Computed values

When monoclinic Sn2GeC (Cm) is calculated with GGA-PBEsol, the calculated band gap is 0.00 eV.
We ran HSE06@PBE on ZnHgI4 (P-4m2) (-2.4% uniaxial strain along [100]) and found that its calculated band gap is 2.46 eV.
We ran rev-vdW-DF2 on hexagonal MoSeTe (P-6m2) (-1% biaxial strain in the (0001) plane) and found that its calculated band gap is 0.55 eV.
We ran GW (G0W0@PBE) on trigonal ordered Mg0.5Zn0.5O (P3m1) and found that its calculated band gap is 3.71 eV. When Mg0.5Zn0.5O (alloy) is measured, the band gap is 4.5 eV (film, metastable solid solution).
When rhombohedral ordered Si0.5Ge0.3Sn0.2 (R3m) (+1.2% uniaxial strain along [0001]) is calculated with GGA-PBEsol, the calculated band gap is 0.00 eV.
We ran PBE0@PBE on monoclinic NbTaAlYO8 (P2) (-1% uniaxial strain along [010]) and found that its calculated band gap is 6.03 eV.
When GeGa2Te4 (I-4m2) is calculated with PBE+rVV10L, the calculated band gap is 0.00 eV.
When a 2D form of TiSiTe is calculated with HSE06, the calculated band gap is 0.00 eV.
When tetragonal PbSiGe2 (P-4m2) (+4.5% shear strain between [100] and [001]) is calculated with GGA-PBE, the calculated band gap is 0.00 eV.
We ran HSE06 on a 2D form of Bi2O2ClBr and found that its calculated band gap is 3.59 eV.
When Mn2BiCl (P-6m2) is calculated with r2SCAN+rVV10, the calculated band gap is 0.23 eV.
We ran HSE06@PBE on trigonal Ga3InTe2Se2 (P3m1) (+2% biaxial strain in the (0001) plane, other dimensions held) and found that its calculated band gap is 0.35 eV.
We ran GGA-PBE on rhombohedral NbGa3Li3O8 (R-3m) and found that its calculated band gap is 0.00 eV.
We ran LDA on a sheet of Sn2SSe and found that its calculated band gap is 0.96 eV.
We ran revPBE+SOC on a 2D form of GeSb2Te4 (+2% uniaxial strain along a shortest lattice vector, other dimensions held) and found that its calculated band gap is 0.50 eV.
We ran GGA-PBE on orthorhombic Sn2Ni8ZrBa (Cmmm) (-2.25% uniaxial strain along [100], other dimensions held) and found that its calculated band gap is 0.00 eV.